Task: estimate the HSE06 ΔSCF on r²SCAN+rVV10 geometries result for a surface Hf atom (bonded to 6 O, and to O of the adsorbate; 1.5 Å below the adsorbate-free surface's top heavy atom; one of 2 alike) beside intact adsorbed Hf(OtBu)4 on hydroxylated m-HfO₂(1̄11) with terminal and bridging OH coverages of 2.3 and 2.3 nm⁻² (surface coverage 0.57 nm⁻²) (remark: its lab check passed, but had no case like this; its calibration, in a metal, may not carry over; less sure for a transition metal in a compound).
Answer: BE(Hf 4f7/2) relative to E_vac of the surface prior to adsorption (single-line experimental calibration) 21.31 eV